Simulation summary

compound	space group	case	theory	remark	bulk modulus [GPa]
Ti2VSi2C5	#156	lattice fixed to that of NbTi2Si2C5	PBEsol	-	158
magnesium metaphosphate (MgP2O6)	#162	lattice fixed to that of MgAs2O6	PBEsol	-	85
ZrNiAl-type AlPdGd	-	-	r2SCAN	-	97
TiFeBiSrO6	#146	-	HSE06	not the ground state	116
ordered Hf0.5Ti0.5SeTe	#8	-	r²SCAN+D3(BJ)	-	30
Sc2AsSb	P63/mmc	-	PBEsol	-	82
AgMnSe2 (silver manganese selenide)	#160	-	SevenNet-l3i5 (machine-learned potential)	-	61
intermetallic Pt12CuNi2	#87	-	SevenNet-0 (machine-learned potential)	-	215
FeMnBi3Sb3O14	#166	-	PET-OMat-S (machine-learned potential)	not the ground state	144
intermetallic RuNiCu3Al5	#99	-	MACE-MPA-0 (machine-learned potential)	-	146
WNi3	P21/m	-	EAM (force field)	doubtful: it relaxed to a cell whose proportions differ from the given one's by over 8%	166
intermetallic ScPt2Ni	#139	-	PET-OMat-S (machine-learned potential)	-	171
Hg2ZnSTe2	#156	-	PBEsol	-	46
Ca2Ir4LiSi3 (calcium iridium lithium silicide)	#115	-	SevenNet-l3i5 (machine-learned potential)	-	152
Ti2SiCrC4	#156	lattice fixed to that of Ti2SiMoC4	PBEsol	-	157
intermetallic IrCo5	#189	-	r2SCAN	-	242
CaLaSeS	P4mm	-	r2SCAN	-	67
Ta3Pd	Pm-3n	-	SevenNet-0 (machine-learned potential)	-	200
TaMoN2	P-6m2	-	PET-OMat-S (machine-learned potential)	-	353
ordered WSTe0.5Se0.5	#44	-	PET-MAD-S 1.6 (machine-learned potential)	-	65
AlGa2NiPd2Ti3	#38	-	SevenNet-0 (machine-learned potential)	doubtful: it relaxed to a cell whose proportions differ from the given one's by over 8%	137
K2PbBr6	I4/m	-	PBEsol	-	14
Ti4AlPbC2 (titanium aluminum lead carbide)	#187	-	PET-OMat-S (machine-learned potential)	-	127
BeCu3S4	P-43m	-	HSE03+SOC	-	86
Sr3ZnO4 (strontium zinc oxide)	#221	-	PBEsol+U	-	102
intermetallic Co2PdFe2	#12	-	PET-OMat-S (machine-learned potential)	-	175
La2MnO4	I4/mmm	-	MACE-MPA-0 (machine-learned potential)	-	111
intermetallic MnFe3Co3Pt	#99	-	LDA	not the ground state; doubtful	241
Ta2CSeTe	#156	-	r²SCAN+D3(BJ)	-	70
LaGaWO6 (lanthanum gallium tungsten oxide)	#149	-	PET-OMat-S (machine-learned potential)	-	133
ScCsMo2O8	P-3m1	-	MACE-MPA-0 (machine-learned potential)	-	23
HfZr3S6Se2	R-3m	on the lattice of TiZr3S6Se2	PBEsol	-	49